Simulation summary

- diamond cubic Si, nearest-neighbor Fe_i–B_Si pair, charge 0, spin 3/2, about C3v symmetry, nucleus: Si with 1 B at 2.07 Å and 3 Si at 2.39 Å, 4.33 Å from the atom with the most spin: DFT-HSE06 (remark: the isotropic part lacks core polarization) isotropic ²⁹Si hyperfine coupling a -15.3 MHz, axial ²⁹Si hyperfine coupling b (A∥ = a + 2b) -0.89 MHz